Computed values

TlGaF6 (R-3), on the lattice of InGaF6 / r²SCAN / Hill shear modulus 25.77 GPa / Hill Young's modulus EH 64.32 GPa / C11 69.87 GPa / C12 9.37 GPa / C13 40.67 GPa